Compound & Symmetry & Case & Theory & Calculated band-gap energy [eV] & experiment \\
\hline
CsSe$_4$S$_5$ & P-1 & - & HSE06 & 1.52 & - \\
2H-MoTe2 & P63/mmc & start: r²SCAN & GW (G0W0 from r2SCAN) & 1.06 & band gap 1.0 eV (single crystal, resistivity versus temperature) \\